Computed values

formula & space group & method & formation energy per atom [eV/atom] \\
\hline
Zr$_{2}$N$_{2}$Se & P6$_{3}$/mmc & r²SCAN & -1.89 \\
MoNb$_{4}$Ba$_{7}$O$_{20}$ & P3m1 & HSE & -2.92 \\